Compound, Space group, System, Method, Result
Cd2Se3TeZn2, #5, ε_biax = +0.5% in the (001) plane, evGW0@r2SCAN, calculated electronic band gap 1.78 eV
AsKSe3, #71, -, HSE06, calculated lowest direct band-gap energy E_dir 1.144 eV
BiGaTe2, #2, -, PBEsol, E_f -0.10 eV per atom
Sn5GeN8, R-3m, -, r2SCAN, length of lattice vector a 6.320 Å; c lattice constant 15.40 Å; density 7.275 g cm⁻³; nearest-neighbor distance averaged over all atoms 2.081 Å